Calculated properties

compound	space group	case	functional	remark	result
Br₄CsF₂RbV	I4̄m2	-	MACE-MPA-0+D3(BJ) (machine-learned potential)	doubtful: it relaxed to a cell whose proportions differ from the given one's by over 8%	cell volume per atom 31.2 A^3/atom
In₂SSe₃Zn	P1	neutral Se-on-S antisite, 35-atom supercell, elemental reference states	r²SCAN+rVV10	-	formation energy E_f 0.23 eV
ZrAu3	Pmmn	(100) surface, 4.8 Å film	HISS+SOC	doubtful: it includes the strain energy of another functional's geometry	surface energy 1.28 J m-2
Hf₂PdSi₂(010) surface	C2/m	7.8 Å thick layer	rev-vdW-DF2	-	density of states N(E) averaged over approximately E_F ± 0.2 eV 0.652 states/eV per atom
CoInNiZr	F4̄3m	-	HSE12s	-	density of states N(E) averaged over approximately E_F ± 0.4 eV 0.257 states/eV per atom; spin polarisation of the electronic states near the Fermi level 5.59 %; maximum site-projected spin moment 1.875 μ_B
NiPt(112̄0) surface	P3m1	6.7 Å thick layer	MEAM (force field)	-	surface energy 1.99 J m-2
Ba₂BiKO₅(010) surface	Immm	12.9 Å thick layer	DFT (PBEsol)	-	surface energy 0.67 J m-2
Al₈As₃PSb₄	Pm	-	HSE06 hybrid DFT	-	computed largest E_g near the Fermi energy 1.274 eV; computed energy of the lowest unoccupied state relative to the highest occupied state 1.274 eV